Calculated properties

1. Cs3AuTe (P4/nmm): DFT (PBE) V/N 53.6 Å3/atom